First-principles data

| formula | case | theory | remark | result |
|---|---|---|---|---|
| clean Ru(0001) | reaction Ru(C6H6)(chd) → Ru(chd)* + C6H6* (Ru(C6H6)(chd) = (benzene)(1,3-cyclohexadiene)ruthenium), simulation cell cross-section 1.01 nm² | RPBE//r2SCAN+rVV10 | not checked against measurements | ΔE$_r$ for forming the adsorbed products from the non-interacting reactants -0.67 eV |
| amorphous Si$_2$N$_2$O with surface coverages of 1.7 nm⁻² for NH$_2$, 3.4 nm⁻² for OH and 3.4 nm⁻² for NH | reaction N-H* + SiCl4 → N-SiCl3* + HCl, simulation cell cross-section 1.18 nm² | r2SCAN+rVV10 | not checked against measurements; its edge-sharing tetrahedra may be unusually reactive; one patch of a glass that a learned potential made; the adsorbed by-product has given its proton to another atom; the slab has a lower form | ΔE$_r$ for forming the adsorbed products from the non-interacting reactants -0.96 eV; energy cost of desorbing the volatile by-product 0.85 eV |